Calculated properties

With G₀W₀@HSE06, we obtain for Ca₂In₂SeS₄ [P3̄m1] (start: HSE06) a minimum direct G0W0 band gap (HSE06 starting point) of 1.84 eV and a difference between the lowest direct and fundamental band gaps (E_dir − Eg) from G₀W₀ on top of HSE06 of 0.00 eV.